DFT results

Br<sub>O</sub> in monoclinic hafnium(IV) oxide [P2<sub>1</sub>/c] (O site in a shell of 3 Hf, mean radius 2.08 Å, charge states +4 and +3 with net moments of 1 μB and 0 μB respectively) was studied in HISS (remark: it has rearranged away from the named sites; one charge is never the lowest (negative U); such values missed their lab check), where its ΔE<sub>rel</sub> at q = +4, initial geometry q = +3 equals 1.18 eV, its Huang–Rhys factor for lattice relaxation after the charge-state change +3 → +4, evaluated in charge state +4 equals 42, its ħΩ (charge +4, +4/+3 configuration coordinate) equals 24 meV, its ΔE<sub>rel</sub> at q = +3, initial geometry q = +4 equals 1.37 eV, its Huang–Rhys factor for lattice relaxation after the charge-state change +4 → +3, evaluated in charge state +3 equals 46 and its ħΩ (charge +3, +4/+3 configuration coordinate) equals 25 meV.

Within r2SCAN+rVV10, the reaction [C2H3O2]* + Ru(tmm)(CO)3 → [C2H3O2]Ru(tmm)(CO)2* + CO (Ru(tmm)(CO)3 = tricarbonyl(trimethylenemethane)ruthenium) at a full inhibitor layer of acetic acid (bound by AcOH + OH* → C2H3O2* + H2O; 3.4 per nm²), less one molecule per cell, on a-SiO<sub>2</sub> (4.1 OH/nm²) (1.45 nm² periodic slab model) (remark: not checked against measurements; one patch of a glass that a learned potential made; the slab has a lower form) is found to have a reaction energy from the separated reactants to the adsorbed products of 0.80 eV and a reaction energy to the fully separated products, referenced to the separated reactants of 0.98 eV.

Dichlorobis(cyclopentadienyl)hafnium adsorbed on a full inhibitor layer of acetylacetone (enol) (bound by Hacac + NH2* → C5H7O2* + NH3; 3.4 per nm²) on amorphous Si3N4 with 4.3 NH2 and 4.3 NH per nm² (1.16 nm² cell) was studied in optB88-vdW//r2SCAN+rVV10 (remark: not checked against measurements; one patch of a glass that a learned potential made; the slab has a lower form), where its ΔE<sub>ads</sub> for the molecularly adsorbed state (negative = stable) equals -0.95 eV.

Within rev-vdW-DF2, CH<sub>2</sub>C(CH<sub>2</sub>)NH on Si-terminated CoSi<sub>2</sub>(111) (remark: this method missed its lab check) is found to have a formation energy E<sub>f</sub> with respect to gaseous CH<sub>4</sub>, NH<sub>3</sub> and H<sub>2</sub> of 2.53 eV.

MoOCl3 adsorbed on Mo(110) was studied in RPBE//rev-vdW-DF2 (remark: the same calculation in rev-vdW-DF2 missed its lab check on binding energies; some starts fell apart, so it may be short-lived), where its free energy of adsorption with harmonic vibrational contributions at 200 °C and 10 Pa equals -1.65 eV, its free energy of adsorption with harmonic vibrational contributions at 300 °C and 10 Pa equals -1.34 eV and its free energy of adsorption with harmonic vibrational contributions at 400 °C and 10 Pa equals -1.04 eV.

Ti at the (10-11)[1-210] symmetric tilt grain boundary in hcp Ru (substituting for Ru, 7.6 solute atoms per nm²) was studied in r2SCAN, where its minimum Ti-Ru distance equals 2.61 Å, its shortest Ti–Ti interatomic distance equals 2.70 Å, its Bader partial charge on the Ti solute equals 1.35 e and its solute-induced expansion normal to the boundary (relative to the clean boundary) equals 0.13 Å.

Within RPBE ΔSCF on r2SCAN+rVV10 geometries, a C atom (in C8H10O2Ru; bonded to 3 H and C; one of 2 alike) of the adsorbed product of the step Ru(dmbd)(CO)3 → Ru(dmbd)(CO)2* + CO* (dmbd = 2,3-dimethylbutadiene) on pristine Pt(111) (θ = 0.94 nm⁻²) (remark: not checked against measurements; the program warned about the relaxation's electronic state; the product may have lower forms) is found to have a core-level C 1s binding-energy shift (relative to C bonded to 3 H and C in gaseous Ru(dmbd)(CO)3, after adding the adsorbate-free surface's work function) of -1.15 eV.

Within PBEsol on r2SCAN+rVV10 geometries, a free-standing (11-20) film of 3 cation layers cut from α (corundum, R-3c) Al2O3 (indexed on a 4.8 × 4.8 × 13.0 Å cell, bare) (remark: not checked against measurements; it may have no barrier to the lower form; only metastable) is found to have a surface formation energy (mean of both faces) of 2.12 J/m2, an energy relative to the bulk α (corundum, R-3c) phase of 785.8 meV per cation and a vacuum-level difference ΔE<sub>vac</sub> between the two sides (absolute value) of 0.00 eV.

The etch step (*Si)SiH3 + HF(g) + H2O(g) → *SiH + H2O(g) + SiH3F(g) (HF breaking the last Si-Si back bond, with H2O as the proton's relay) on Si(111):H (1 H per top Si) (lateral cell size: 1.15 nm²) was studied in transition-state theory on HSE06-D3(BJ)//r2SCAN+rVV10 (remark: r2SCAN+rVV10 missed its lab check on barriers), where its log10(k/s⁻¹) for barrier crossing from the adsorbed state at 25 °C equals -13.7, its log10(k/s⁻¹) for barrier crossing from the adsorbed state at 250 °C equals -4.0 and its log10(k/s⁻¹) for barrier crossing from the adsorbed state at 600 °C equals 1.1.

Within LDA on r2SCAN+rVV10 geometries, a shorted metal-ferroelectric-metal structure of Pca2_1 HfO<sub>2</sub>(001) with Re(0001) as top and bottom electrodes (t = 8 cation layers, hcp Re strained to film, monodomain, abrupt interfaces, P = 0 for cubic fluorite) (remark: the same calculation in HSE06 missed its lab check; the electrode is strained by up to 5.3%) is found to have a φ<sub>Bn</sub> at the interface where P points from the electrode into the film of 1.28 eV, an electron injection barrier at the electrode to which the polarization points of 2.23 eV, a hole barrier height for polarization directed away from the interface of 3.10 eV and a hole barrier Φ<sub>h</sub> at the interface with positive bound polarization charge of 2.15 eV.

The coherent twin boundary on (111) in ZnSe [F-43m] (a rotation twin, under 2% compressive biaxial strain in the plane) was studied in PBEsol on r2SCAN geometries (remark: not checked against measurements), where its planar fault energy equals 6.2 mJ/m².

Si substituting for Sc at the Σ11 (113)[1-10] symmetric tilt grain boundary in L12 Al3Sc (0.9 solute atoms per nm²) was studied in r2SCAN + Landauer transport (remark: this method missed its lab check on pure metals' clean boundaries; may not be converged), where its ΔRA relative to the clean boundary equals -0.3 fΩ m², its RA equals 1.44 fΩ m², its mean electron reflectance equals 45.2 % and its areal Landauer conductance equals 0.3135 ×10¹⁵ S/m².

Within DD-PBE0 on r2SCAN+rVV10 geometries, an anatase TiO<sub>2</sub> supercell of 8 formula units with 1 Dy substituting for Ti and 1 F for O (space group Cm, lowest-energy configuration sampled, fully relaxed at zero pressure) (remark: not checked against measurements; the anatase cell is probably only metastable; 4f levels left out) is found to have a theoretical band gap of 3.66 eV.

Au on Ta's site in amorphous TaC (mean over sites) was studied in RPBE on r2SCAN geometries (remark: not checked against measurements; a learned potential made the glass; some hops end in hardly any well; some hops differ from the host atom's; other atoms move most in some hops; some hops don't start from their lowest state; only 2 sites gave a value; sites were chosen for an easy hop of the host's atom), where its activation energy of the vacancy hop relative to that of Ta itself (difference in barriers minus vacancy binding) equals -1.88 eV.

Within DD-RSH-CAM, P<sub>N</sub> in Al<sub>7</sub>GaN<sub>8</sub> [Cm] (ordered alloy, Wyckoff position 2a, neighbors: 3 Al + 1 Ga, mean distance 1.91 Å) is found to have a charge-state transition level (+/0) referenced to the VBM of 1.38 eV and a charge-state transition level (+/0) under the CBM of 4.60 eV.

Within r2SCAN, an O atom (bonded to 2 In and 1 Ga; 3.99 Å from the defect) at an O vacancy (charge +2; the missing O was bonded to 1 In and 2 Ga; nearest metals Ga at 2.0 Å, In at 2.4 Å, Ga at 2.6 Å, Zn at 2.6 Å and In at 3.2 Å) in amorphous In-Ga-Zn oxide (In:Ga:Zn = 1:2:1) (remark: such values missed their lab check; a learned potential made the glass; includes a lasting rearrangement of the glass) is found to have a C_Q(¹⁷O) of 5.66 MHz and an EFG asymmetry parameter η of 0.88.

Within CCSD(T)//ωB97X-D3(BJ), the gas-phase dissociative ionization e⁻ + AlF3(SMe2) → AlF3⁺ + Me2S + 2 e⁻ (remark: not checked against measurements) is found to have a minimum energy thermochemically required for the reaction at 0 K of 15.82 eV.

Within ωB97M-V//ωB97X-D3(BJ), the gas-phase dissociation Zn(SiMe3)⁺ → Zn⁺ + SiMe3 (remark: not checked against measurements) is found to have a reaction energy for dissociation at 0 K of 4.17 eV.

gaseous TaO(OMe)2 (name: dimethoxooxotantalum) was studied in CCSD(T)//ωB97X-D3(BJ) (remark: not checked against measurements), where its ionization energy without geometry relaxation equals 7.69 eV, its AIE equals 7.23 eV, its VEA equals 0.96 eV, its adiabatic electron affinity equals 1.11 eV and its VDE (anion) equals 1.19 eV.

Within r2SCAN, an In atom (with a share of the trapped electrons; neighbours O at 2.10, 2.19, 2.34 and 2.63 Å; nearest metal Zn at 2.86 Å; 2.0 Å from the defect) at an O vacancy holding one H (charge -1; as H on metal; the missing O was bonded to 1 In, 2 Ga and 1 Zn; nearest metals Zn at 1.6 Å, In at 2.0 Å, Ga at 2.3 Å, In at 3.2 Å and Ga at 3.4 Å) in reduced-density amorphous InGaZnO<sub>4</sub> (ρ = 5.24 g cm⁻³) (remark: a learned potential made the glass; it may ionize in a larger cell; metals trap two of the electrons, and in HSE06 such forms are almost never as stable as charge +1) is found to have a change in atomic-sphere s occupancy Δn<sub>s</sub> (same atom, with the defect minus without) of 0.17.

a Si dangling bond (backed by three Si) near the interface of Al2O3/SiO2 on Si(001) (0.5 Å into the Si from interface 1, the upper (001) face of Si against SiO2) was studied in HSE06 (remark: one site in one model), where its total spin magnetisation in charge state +1 equals 0.00 μ_B, its nearest-neighbor distance of the Si atom, to Si, charge state +1 equals 2.302 Å and its IAO partial charge on Si (charge state +1) equals 0.21 e.

Within HSE06 on r2SCAN geometries, a Zn atom (bonded to 4 O; 2.43 Å from the defect) at an O vacancy (charge +2; the missing O was bonded to 1 In and 3 Zn; nearest metals Zn at 2.1 Å, In at 2.2 Å, Zn at 2.3 Å, Zn at 2.4 Å and In at 3.4 Å) in a-InZnO (In:Zn = 1:3) (remark: such values missed their lab check; a learned potential made the glass; includes a lasting rearrangement of the glass) is found to have a nuclear quadrupole coupling constant C_Q of ⁶⁷Zn of 33.2 MHz.

gaseous RhI(CO)3 (name: tricarbonyliodorhodium) was studied in ωB97M-V//ωB97X-D3(BJ), where its weight of C-centered 2p orbitals in the relaxed anion's excess-electron orbital equals 28 %, its weight of Rh-centered 4d orbitals in the relaxed anion's excess-electron orbital equals 28 %, its weight of I-centered 5p orbitals in the relaxed anion's excess-electron orbital equals 12 %, its weight of O-centered 2p orbitals in the relaxed anion's excess-electron orbital equals 12 %, its weight of C-centered 2s orbitals in the relaxed anion's excess-electron orbital equals 12 % and its fraction of the relaxed anion's excess-electron orbital outside the occupied free-atom shells equals 7 %.

An In atom (bonded to 4 O and 1 H; to 5 O without the defect; 1.92 Å from the defect) at an O vacancy holding two H (charge 0; as two H on metals; the missing O was bonded to 4 In; nearest metals In at 2.1 Å, In at 2.4 Å, In at 2.7 Å, In at 2.8 Å and In at 3.5 Å) in glassy In<sub>2</sub>O<sub>3</sub> was studied in r2SCAN (remark: such values missed their lab check, which had only other elements; a learned potential made the glass; includes a lasting rearrangement of the glass), where its indium-115 quadrupolar coupling C_Q equals 261 MHz and its EFG asymmetry parameter η equals 0.61.

Methoxo(methyl)bis(methylcyclopentadienyl)hafnium adsorbed on bare Cu(111) surface (1.48 nm² periodic slab model) was studied in transition-state theory on rev-vdW-DF2//r2SCAN+rVV10 (remark: this method missed its lab check on desorption), where its Arrhenius activation energy of molecular desorption at 250 °C equals 0.82 eV, its log10(k<sub>des</sub>/s⁻¹) for molecular desorption at 150 °C equals 8.3, its log10(k<sub>des</sub>/s⁻¹) for molecular desorption at 250 °C equals 10.2, its log10(k<sub>des</sub>/s⁻¹) for molecular desorption at 350 °C equals 11.5 and its log10(k<sub>des</sub>/s⁻¹) for molecular desorption at 450 °C equals 12.4.

Within RPBE//rev-vdW-DF2, bond scission in CCHCHCHC* to give CHCHCHC* and C* on the C49-TiSi<sub>2</sub>(021) slab terminated by Si atoms (bulk cell with a < c < b) is found to have an activation barrier relative to the adsorbed reactant of 1.01 eV.

An O atom (bonded to 2 In and 1 Ga; 2.68 Å from the defect) at interstitial H (charge +1; as a hydroxyl; nearest metals In at 2.5 Å, Ga at 2.6 Å, In at 2.7 Å, In at 2.7 Å and In at 2.8 Å) in amorphous In-Ga-Zn-O (In:Ga:Zn = 3:1:1) was studied in r2SCAN (remark: such values missed their lab check; a learned potential made the glass), where its C_Q(¹⁷O) equals 5.56 MHz and its EFG asymmetry parameter η equals 0.74.

Within r2SCAN, Ta<sub>i</sub> in 3C-carborundum [F-43m] (net charge +3 e) is found to have an on-site spring constant k<sub>min</sub> of tantalum in the most compliant direction of 25.4 eV/Å², a Ta self-force constant in the principal direction of intermediate stiffness of 41.7 eV/Å² and a Ta self-force constant along the stiffest principal axis of 52.1 eV/Å².

Within r2SCAN, a Ga atom (bonded to 4 O; 3.38 Å from the defect) at an O vacancy (charge 0; the missing O was bonded to 1 In and 2 Ga; nearest metals Ga at 1.3 Å, Ga at 1.7 Å, In at 2.5 Å, Ga at 3.1 Å and Ga at 3.4 Å) in amorphous In-Ga-Zn-O (In:Ga:Zn = 1:4:1) (remark: such values missed their lab check; a learned potential made the glass) is found to have a C_Q(⁷¹Ga) of 17.5 MHz and an EFG asymmetry parameter η of 0.71.

Within ωB97X-D3(BJ), gaseous SnF4(NHMe2)⁻ (doublet, anion of: (dimethylamine)tetrafluorotin) is found to have a q<sub>Hirshfeld</sub>(Sn) of 0.41 e, a min. signed Hirshfeld charge on one F atom of -0.39 e, a most positive Hirshfeld charge on a single F atom of -0.38 e, a Hirshfeld charge on the dimethylamine ligand of 0.11 e, a Hirshfeld spin density on Sn of 0.65 and a Hirshfeld spin on each F of 0.09.

The (H<sub>i</sub> + V<sub>La</sub>) complex in rhombohedral lanthanum aluminium oxide (global-minimum configuration found for each charge state) was studied in DD-r2SCAN (remark: rough, as the host's stress is far from linear; not checked against measurements), where its relaxation volume at charge -2, Fermi level at the top of the valence band equals 0.8 Å3, its relaxation volume in charge state -2 with the Fermi level at the conduction band minimum equals 3.4 Å3, its change in formation energy per unit tensile biaxial strain in the (001) plane for charge state -2 with the Fermi level at the valence band maximum equals 57 meV/%, its strain derivative of the defect formation energy for uniaxial stress along [100] (tensile strain positive), charge state -2, E<sub>F</sub> at the VBM, minimum over defect orientations equals -51 meV/% and its max ∂E<sub>form</sub>/∂ε for [100] uniaxial stress, tension positive, maximum taken over orientations, charge state q = -2, ε<sub>F</sub> = VBM equals 46 meV/%.

Within HSE06+rVV10 on r2SCAN+rVV10 geometries, one Rh atom on suspended graphene with a C mono-vacancy under 6% tensile biaxial strain (remark: not checked against measurements; leaving the opening costs more) is found to have an out-of-plane migration barrier through the layer from the landing site of 1.52 eV.